{"formula": "C diffusion along the Σ3 (112)[1-10] symmetric tilt grain boundary in fcc Ir", "xc": "GGA-PBEsol", "remark": "the same calculation in r2SCAN missed its lab check", "C_i migration barrier, [1-10] direction [eV]": 0.49, "C_i migration barrier, [11-1] direction [eV]": 2.04}